First-principles data

* WTc2C3 [P-62m]: r²SCAN shear modulus 262 GPa, Young's modulus 644 GPa
* BaCl6Pb2 [P31c, trigonal]: r²SCAN+rVV10 volume 26.5 Å³/atom
* F7Pb2Y [C2/c, monoclinic]: r²SCANh calculated band gap 5.78 eV
* BiOI [I4/mmm]: r²SCAN+rVV10 net moment 0.00 μB/atom
* CoCs2F6Pd [I4/mmm, tetragonal], transition: Curie: r²SCAN linear response Curie-Weiss temperature by linear response -534 K, magnon bandwidth by linear response 183 meV, spin-wave stiffness by linear response 2025 meV Å²
* KFeBr3 [Pnma]: r²SCAN+U density 3.94 g/cm³, energy above competing phases -15 meV/atom
* CrO (chromous oxide) [P4_2/mmc, tetragonal]: HSE06 energy of formation -2.01 eV/atom
* Cs2PdBr4 (cesium tetrabromopalladate) [Cmce, orthorhombic]: r²SCAN+rVV10 volume 35.7 Å³/atom
* Al3Co4Nb6 [C2/m, monoclinic]: r²SCAN largest atomic moment 1.53 μB, magnetisation 0.00 T, size of the spin polarisation at Fermi level 0.0 %, lead of parallel spins over the best other order -9 meV per magnetic atom
* half-Heusler PtSnTh: PBEsol density 11.86 g/cm³
* FeGe2Lu6 [P-62m, hexagonal]: r²SCAN energy of formation -0.48 eV/atom
* Fe2CrO4 [Imma]: r²SCAN+U volume 10.6 Å³/atom
* AuBrCl2Cs [Imm2, orthorhombic]: r²SCAN+rVV10 energy of formation -1.22 eV/atom
* CrGeO4 [I41md]: HSE06 band gap by HSE06 1.10 eV
* Li2CuN [P6/mmm]: HSE06 with spin-orbit coupling excess of the least direct gap over the band gap with spin-orbit coupling in HSE06 0.56 eV
* BCNa [P6_3/mmc, hexagonal]: evGW0 calculated band gap 1.89 eV